First-principles data

With HISS, we obtain for O vacancy decorated with 2 H atoms near the amorphous SiO2/amorphous InGaZnO4 interface (0.3 angstroms inside the SiO2 (amorphous) from interface 1) (remark: one site in one model; not checked against measurements) a passivation energy gain relative to 2 free H atoms (positive = bound), for charge +1 both with and without the added atoms of 3.55 eV, a passivation energy gain relative to 2 free H atoms (positive = bound), for charge 0 both with and without the added atoms of 5.32 eV and an E_b relative to 2 free H atoms (positive if bound), E_F at the CBM of a-InGaZnO4 of 6.04 eV.

Calculations on O vacancy decorated with 2 H atoms near the amorphous Al2O3/amorphous InGaZnO4 interface (1.4 angstroms inside the Al2O3 (amorphous) from interface 2) with HISS (remark: one site in one model; not checked against measurements) yield a passivation energy gain relative to 2 free H atoms (positive = bound), for charge 0 both with and without the added atoms of 5.06 eV.

With DFT-r2SCAN, we obtain for O vacancy decorated with 2 H atoms near the amorphous Al2O3/amorphous SiO2 interface (2.1 angstroms inside the Al2O3 (amorphous) from interface 1) (remark: one site in one model; an unsure charge correction; a lower structure may be missing; not checked against measurements) a passivation energy gain relative to 2 free H atoms (positive = bound), for charge +2 both with and without the added atoms of 4.47 eV and an energy released on binding 2 free H atoms, for E_F at mid-gap of amorphous Al2O3 of 4.47 eV.